Calculated properties

Calculations on Lu2S3 (Pnma, #62) with DFT-PBE yield a ΔEf of -2.00 eV per atom.

Calculations on ordered Hg0.5Cd0.5S (I-42d, #122) with DFT (r2SCAN) yield an optical dielectric constant calculated with r2SCAN of 7.34.

With DFT (r2SCAN), we obtain for Ni2MnMgSi2 (P21/m, #11) a volume of 13.2 Å3/atom.

With DFT (r2SCAN), we obtain for NiZrTbSb4 (Pmm2, #25) a ΔEf of -0.71 eV per atom.